an intermediate of the gas-phase insertion HfF4 + SiHCl → Hf(SiHClF)F3, singlet, with both the old and the new bonds; PBE0-D3(BJ)//ωB97X-D3(BJ) (remark: not checked against measurements); ΔH_298 with respect to the isolated reactants: -106.8 kJ/mol